Computed values

We ran r²SCAN on Ag<sub>4</sub>PtLa<sub>5</sub> [P4/mmm, No. 123] and found that its interband ε2 (3 eV) is 7.5 and its interband ε2 (5 eV) is 6.3.

When ReErBaN<sub>4</sub> [P2<sub>1</sub>/m, No. 11] is calculated with r²SCAN, the electron mass (along b) is 0.98 m_e, the electron mass (at 3° from c) is 1.9 m_e and the electron mass (at 3° from the normal to the bc plane) is 5.5 m_e.

We ran HSE on Zr<sub>2</sub>K<sub>2</sub>O<sub>5</sub> [Pnna, No. 52] and found that its calculated band gap is 5.6 eV.

When MoCeO<sub>4</sub>Br [Pc, No. 7] is calculated with r²SCAN+U shifted to the HSE06 gap, the calculated onset above band gap is 0.09 eV, the onset of direct absorption at 10 per μm is 5.00 eV, the direct absorption at 589 nm is 0.00 per μm and the efficiency of an ideal solar cell 0.5 μm thick by direct absorption is 5.5 %.

We ran HSE on Rb2ZrF6 [P-3m1] and found that its calculated band gap is 9.1 eV.

When BiPt<sub>2</sub> [C2/m, No. 12] is calculated with r²SCAN, the resistivity times mean free path along worst axis is 17.8 ×10⁻¹⁶ Ω m².

We ran r²SCAN on RuNa<sub>2</sub>F<sub>6</sub> [P4<sub>2</sub>/mnm, No. 136] and found that its Neel temperature is 0.60 K, its mean field temperature is 1.5 K, its Curie Weiss temperature is -1.9 K, its magnon bandwidth is 0.42 meV and its fastest magnon speed is 0.22 km/s.

We ran r²SCAN on Na2CuRhF8 [P-1] and found that its hole mass (along c) is 17 m_e.

We ran r²SCAN on Al<sub>2</sub>PtPd<sub>5</sub> [Pbam, No. 55] and found that its interband ε2 (3 eV) is 14 and its interband ε2 (5 eV) is 5.3.

We ran r²SCAN on Mg3Pd2Zn [P4/mmm] and found that its quadrupole coupling size (Zn) is 0.841 MHz and its highest NQR line (Zn) is 0.252 MHz.

When C14H14MnN10 [P-1] is calculated with r²SCAN+rVV10, the mean Bader basin volume (Mn) is 10.1 Å³, the mean Bader basin volume (C) is 9.8 Å³, the mean Bader basin volume (N) is 14.1 Å³ and the mean Bader basin volume (H) is 6.2 Å³.

We ran r²SCAN on NbPN<sub>3</sub> [Amm2, No. 38] and found that its mean Bader basin volume (Nb) is 12.2 Å³, its mean Bader basin volume (P) is 3.7 Å³ and its mean Bader basin volume (N) is 16.7 Å³.

When SrK<sub>3</sub>Cs<sub>3</sub>I<sub>8</sub> [R-3m, No. 166] is calculated with r²SCAN+rVV10, the energy above hull is 33 meV/atom, the cohesive energy is 3.01 eV/atom, the density is 3.47 g/cm³ and the formation energy with spin-orbit coupling is -1.747 eV/atom.

We ran r²SCAN on Mg5Pt [P-62m] and found that its interband ε2 (0.5 eV) is 74, its interband ε2 (0.75 eV) is 40, its interband ε2 (1 eV) is 20, its interband ε2 (1.25 eV) is 15, its interband ε2 (1.5 eV) is 18 and its interband ε2 (2 eV) is 27.

We ran r²SCAN+rVV10 shifted to the HSE06 gap on ZrCe<sub>2</sub>Ba<sub>3</sub>As<sub>6</sub> [C2/m, No. 12] and found that its calculated onset above band gap is 0.50 eV, its onset of direct absorption at 10 per μm is 1.11 eV, its direct absorption at 589 nm is 44 per μm and its efficiency of an ideal solar cell 0.5 μm thick by direct absorption is 11.4 %.

We ran r²SCAN+rVV10 shifted to the HSE06 gap on C<sub>18</sub>H<sub>4</sub>N<sub>2</sub>O<sub>4</sub> [P2<sub>1</sub>/c, No. 14] and found that its refractive index at long wavelengths is 1.96, its electronic permittivity is 3.83, its refractive index at 589 nm is 2.11, its birefringence at long wavelengths is 0.613, its birefringence at 589 nm is 0.779 and its onset of direct absorption at 1 per μm is 2.51 eV.